Calculated properties

compound, space group, method, hole effective mass mh* in the (001) plane [mₑ], effective hole mass along the crystallographic c axis [mₑ]
NaCdPSe4, "I-4, tetragonal", r2SCAN+rVV10, 1.5, 4.3
MgCN2, P63/mmc, r2SCAN, 2.6, 1.3